[HSE06] C10H12S4 (P-1): theoretical energy band gap = 2.94 eV
[HSE06] AuSe2 (P21/m): theoretical energy band gap = 0.00 eV
[r2SCAN] YMg6Ag6 (Immm): theoretical energy band gap = 0.00 eV
[HSE06] Ca2AlNbO6 (C2/m): theoretical energy band gap = 4.80 eV
[r2SCAN] CaMn4Al8 (I4/mmm): theoretical energy band gap = 0.00 eV
[HSE06] C16H20N10O4S2Zn (P-1): theoretical energy band gap = 3.67 eV
[r2SCAN] Pd3SnSb2 (P21/m): theoretical energy band gap = 0.00 eV
[r2SCAN] Y4ScAg3 (Pmmm): theoretical energy band gap = 0.00 eV
[r2SCAN] iron rhodium (FeRh) (R-3m): theoretical energy band gap = 0.00 eV
[HSE06] Sr6Co3ScO12 (P1): theoretical energy band gap = 2.83 eV
[HSE06] YCuF5 (C2/c): theoretical energy band gap = 5.05 eV
[HSE06] K2BaCaCl6 (P21/c): theoretical energy band gap = 6.78 eV
[HSE06] Hg2Sb3Br (C2/c): theoretical energy band gap = 1.23 eV
[HSE06] Pm2MgTiO6 (P21/c) (remark: 4f levels left out): theoretical energy band gap = 5.03 eV
[HSE06] C20H16Cl4 (P-1): theoretical energy band gap = 4.72 eV
[HSE06] Ca2ZrO4 (Pbam): theoretical energy band gap = 5.47 eV
[r²SCAN+rVV10] PbCd3Cl8 (R-3m): theoretical energy band gap = 3.35 eV
[GW (G0W0 from r²SCAN)] alpha-cobalt(II) iodide (P-3m1): theoretical energy band gap = 2.20 eV
[HSE06] Sc3Ru3Ge2As (P-62m): theoretical energy band gap = 0.00 eV
[HSE06] K2Ti(IO3)6 (R-3): theoretical energy band gap = 4.01 eV
[HSE06] Sr2CrPaS6 (P21/c): theoretical energy band gap = 2.47 eV
[HSE06] zinc indium sulfide (ZnIn2S4) (I-42m): theoretical energy band gap = 2.53 eV; vs expt.: ZnIn2S4 (phase not stated): optical gap = 2.43 eV (powder, direct, hydrothermal microspheres, UV-Vis DRS Tauc plot)
[r2SCAN] Ti2Zn5Ge (Pbam): theoretical energy band gap = 0.00 eV
[r²SCAN+U] weberite-type Na2MgCrF7: theoretical energy band gap = 4.16 eV